crystal & system & functional & remark & shortest B-Rh contact [Å] & B solute Bader net charge [e] & additional expansion perpendicular to the boundary plane vs. the clean boundary [Å] \\
\hline
B at the Σ3(111)[1$\bar{1}$0] symmetric tilt CTB of fcc Rh & interstitial, 1.33 solute atoms per nm² & r²SCAN & the solute's site lies off the boundary plane & 2.03 & 0.31 & 0.06 \\